{"formula": "rock-salt strontium monoxide", "case": "[001]–[110] shear strain: +1.2%", "xc": "HSE06 hybrid DFT", "computed Eg (direct) [eV]": 4.851, "observed": "unstrained SrO (NaCl structure, Fm-3m): smallest direct gap 5.79 eV (2 K, at X)"}
{"formula": "MgPdF6", "sg": "Fm-3m", "xc": "HSE06 hybrid DFT", "computed Eg (direct) [eV]": 3.791}
{"formula": "Zr2Pt2GaSb", "sg": "I-42d", "case": "uniaxially strained by +2.4% along [110], zero transverse strain", "xc": "DFT (PBEsol)", "computed Eg (direct) [eV]": 0.965}
{"formula": "LiYPtPb", "sg": "F-43m", "case": "on the lattice of LiYPtSn", "xc": "DFT (PBEsol)", "computed Eg (direct) [eV]": 0.777}
{"formula": "BCl", "sg": "P4_2/nmc", "case": "under an applied pressure of 1.5 GPa", "xc": "HSE06+D3", "computed Eg (direct) [eV]": 4.213}
{"formula": "Al2SSe2", "sg": "Imm2", "case": "using the Ga2SSe2 cell parameters", "xc": "DFT-LDA", "computed Eg (direct) [eV]": 1.925}
{"formula": "MgPb2SnS4", "sg": "P2/m", "case": "uniaxially strained by +2.4% along [100], zero transverse strain", "xc": "r2SCAN meta-GGA", "remark": "doubtful: the gap is so narrow that the bands may be crossed or inverted", "computed Eg (direct) [eV]": 0.148}
{"formula": "CaMg2PAs", "sg": "P3m1", "xc": "HSE06 hybrid DFT", "computed Eg (direct) [eV]": 2.814}